Calculated properties

At the r2SCAN meta-GGA level, GeSi4C (space group Imm2) (+2.4% uniaxial strain along [010], other dimensions held) shows a D(E) averaged from about 0.2 eV below to about 0.2 eV above EF of 0.015 states/eV per atom, an E(ε) − E(0) of 7.625 meV atom⁻¹ and a uniaxial stress (+ tensile, − compressive) of 5.887 GPa. According to GGA-PBEsol, V₂MoO₆ (space group P3̄1m, no. 162) has a D(E) averaged from about 0.2 eV below to about 0.2 eV above EF of 0.466 states/eV per atom, a spin polarization around the Fermi energy of 36.82 % and a maximum site-projected spin moment of 1.287 μB. According to TM, Ti₂ZnGa (space group P4/mmm, no. 123) (+3.6% biaxial strain in the (001) plane) has a cell volume per atom of 15.4 Å^3/atom. According to GGA-PBEsol, NbRh₂Fe (space group P4/mmm, no. 123) has an orbital magnetic moment of the most magnetic element of 0.066 μB. At the HSE06 hybrid DFT level, Ga₂Sc₄N₃P₃ (space group P3m1, no. 156) shows a formation energy of -0.98 eV atom⁻¹. According to WC, WGaP (space group C2, no. 5) (+3% biaxial strain in the (001) plane) has a D(E) averaged from about 0.2 eV below to about 0.2 eV above EF of 0.314 states/eV per atom. According to r2SCAN meta-GGA, TaRh₂Al (space group P4/mmm, no. 123) (-1% uniaxial strain along [110]) has a cell volume per atom of 14.3 Å^3/atom. According to HSE06 hybrid DFT, double perovskite Sr₂CrTaO₆ (spins alternating (001) planes) has a maximum site-projected spin moment of 2.791 μB. According to r2SCAN+D3(BJ), C₆Al₂Cl₁₀N₂S₄ (space group P1̄, no. 2) (at 1 GPa) (remark: doubtful) has a mh* (harmonic average over directions) of 3.022 m₀. At the r2SCAN meta-GGA level, MgSc₂TiO (space group P4/mmm, no. 123) (on the lattice of MgSc2ZrO) shows a mean nearest-neighbour distance of 2.418 Å and a mean distance d_avg of the 2 nearest atoms from the Ti site of 2.277 Å. At the r2SCAN+D3(BJ) level, C₂₈H₁₆N₂ (space group C2/c, no. 15) (at 6 GPa) (remark: without LO-TO splitting) shows a maximum zone-center phonon frequency (no LO-TO splitting) of 3295 cm⁻¹. At the GGA-PBEsol level, infinite-layer CaCoO₂ (space group P4/mmm, no. 123) (at 4 GPa) (remark: doubtful) shows a D(E) averaged from about 0.2 eV below to about 0.2 eV above EF of 0.750 states/eV per atom and a Fermi velocity averaged over the Fermi surface of 2.764 10⁵ m/s.